DFT results

DD-RSH-CAM run on cubic Sc2O3 (space group Ia-3), Pt on Sc's site, on the 24d site with 6 O neighbours at a mean 2.12 Å (remark: a further charge may be stable) finished: lowest stable charge state = -3 e
LAK on r²SCAN geometries run on amorphous InGaZnO_x (In/Ga/Zn molar ratio 5/1/3), O atom (bonded to 2 In and 1 Ga; 3.08 Å from the defect) at an O vacancy holding one H (charge +1; as H on metal; the missing O was bonded to 2 In and 2 Zn; nearest metals Zn at 1.9 Å, Zn at 2.0 Å, In at 2.2 Å, In at 2.4 Å and Ga at 3.3 Å) (remark: such values missed their lab check; a learned potential made the glass) finished: nuclear quadrupole coupling constant C_Q of ¹⁷O = 2.93 MHz
HSE06 band edges on the r²SCAN+rVV10 line-up run on T-phase (P4mm) PbZr0.5Ti0.5O3 (001) layer between two grounded Cu (001) contacts, 16 cation planes thick, ending in (Zr,Ti)O2 below and PbO above, ordered alloy, fcc Cu strained to fit the film, single domain, polarized away from the top interface (remark: this method missed its lab check; an interface reacted) finished: conduction-band offset from the electrode Fermi level (P away from the interface) = 1.23 eV, φBn at the interface where P points from the film into the electrode = 0.62 eV, hole Schottky barrier height with polarization pointing away from the interface = 2.31 eV, Schottky barrier for holes ΦBp (P toward the contact) = 2.91 eV
HSE06 run on an O vacancy near the interface of HfO2/SiO2 on Si(001) (model 2), 3.7 Å into the amorphous HfO2 from interface 3, the second interface of SiO2 with HfO2, at a site bonded to 3 Hf (remark: one site in one model; a metastable level; this method missed its lab check) finished: +1/0 CTL with respect to the VBM of Si = 1.12 eV, E_CBM(Si) − ε(+1/0) = 0.01 eV, Fermi level above the amorphous HfO2 VBM at which charge states +1 and 0 have equal formation energy = 4.14 eV, thermodynamic transition level (+1/0), energy below the conduction band minimum of amorphous HfO2 = 1.42 eV, Fermi level above the amorphous SiO2 VBM at which charge states +1 and 0 have equal formation energy = 4.70 eV, thermodynamic transition level (+1/0), energy below the conduction band minimum of amorphous SiO2 = 2.77 eV
r²SCAN+rVV10 on r²SCAN geometries run on an extra Rh atom in amorphous SiOₓ with x = 1.75, mean over cells' lowest sites (remark: not checked against measurements; the glass is a bond-switching model) finished: ε(+1/0) − Ev = 2.13 eV, ε(0/−1) − Ev = 2.75 eV
PBE0-D3(BJ)//ωB97X-D3(BJ) run on the reactant complex of the gas-phase protolysis ScCp3 + N2H4 → Sc(NH2NH)Cp2 + CpH, singlet (remark: not checked against measurements) finished: H(298 K) − ΣH(free reactants, 298 K) = -70.2 kJ/mol
r²SCAN+rVV10 run on PH3(ads) on clean Au(111), non-dissociative adsorption, θ = 0.86 nm⁻² (remark: the real surface's reconstruction is left out) finished: shortest adsorbate–surface P–Au distance = 2.35 angstrom, largest change in P-H bond length on adsorption = -0.011 angstrom
r²SCAN run on cubic In2O3, Zn_In–Zn_In pair, ground-state structure at each charge state q (remark: the pair may not be bound; not checked against measurements) finished: relaxation volume at charge -2, Fermi level at the top of the valence band = -6.5 Å^3, charge-state -2 relaxation volume, Fermi level pinned to the conduction band edge = -17.3 Å^3, minimum dE_f/dε over defect orientations for biaxial tensile strain in the (001) plane, q = -2, EF at the VBM = 65 meV/%, (dE_f/dε_∥)_max over orientations, (001) biaxial strain, tension positive, q = -2, EF = E_VBM = 71 meV/%, lowest slope of formation energy vs. tensile strain among defect orientations, uniaxial stress along [110], charge -2, Fermi level at the valence band maximum = 12 meV/%, maximum strain derivative of the defect formation energy over orientations, uniaxial tension along [110], charge state -2, Fermi level at the VBM = 32 meV/%
r²SCAN run on Mn-doped Σ11(113)[1-10] symmetric tilt grain boundary in bcc Mo, replacing Mo, 1.01 solute atoms per nm² finished: minimum Mn–Mo separation = 2.41 angstrom, Bader charge of the Mn solute = -0.14 e, solute-induced expansion normal to the boundary (relative to the clean boundary) = -0.04 angstrom
r²SCAN-D4/SMD//B3LYP-D4 run on the aqueous cleavage of the Si-H bond of Si(OH)-H on an edge of a ten-atom cage cut from silicon and capped with H, as on a (100) face (a cluster model of silicon) by HF2⁻ with NH4⁺, 3 further explicit waters, etchant at 1 mol/L, its parts already together, an alternative to the lowest path found, associative path (remark: this method missed its lab check; rough, as a constrained structure stands in for a saddle) finished: Gibbs free energy of activation ΔG‡ at 25 °C for the greatest climb from the reactants or any previously reached minimum = 83.1 kJ/mol
r²SCAN run on amorphous In-Ga mixed oxide with a molar In-to-Ga ratio of 1:5, O atom (bonded to 1 In and 2 Ga; 2.60 Å from the defect) at interstitial H (charge -1; as H on metal; nearest metals Ga at 1.6 Å, Ga at 1.7 Å, Ga at 2.7 Å, Ga at 3.1 Å and Ga at 3.1 Å) (remark: such values missed their lab check; a learned potential made the glass; usually not the lowest form at this charge) finished: nuclear quadrupole coupling constant C_Q of ¹⁷O = 5.61 MHz, asymmetry parameter η of the electric field gradient tensor = 0.69
HSE06 on r²SCAN geometries run on amorphous In-Zn oxide (In:Zn = 1:2), O atom (bonded to 1 In and 3 Zn; 2.48 Å from the defect) at an O vacancy (charge 0; the missing O was bonded to 1 In and 3 Zn; nearest metals Zn at 1.6 Å, In at 1.6 Å, Zn at 2.2 Å, Zn at 2.8 Å and In at 3.3 Å) (remark: such values missed their lab check; a learned potential made the glass; it may ionize in a larger cell) finished: nuclear quadrupole coupling constant C_Q of ¹⁷O = 2.76 MHz